RaAg2SiS4 (space group I222) by CAM-B3LYP -> calculated band gap 4.80 eV